DFT results

* TiIn3 in I4/mmm, (100) surface, 6.2 Å film: DFT-LDA (remark: doubtful) density of states within about 0.2 eV of the Fermi level 1.109 states/eV per atom
* ScPtNiGa in P-6m2, (11-20) surface, 4.1 Å film: HSE density of states within about 0.2 eV of the Fermi level 0.490 states/eV per atom
* Ge2C(110) surface in #141, 7.4 Å thick film: HISS density of states within about 0.2 eV of the Fermi level 0.278 states/eV per atom
* WAlO4(100) surface in #65, 6.3 Å thick film: WC density of states within about 0.2 eV of the Fermi level 0.151 states/eV per atom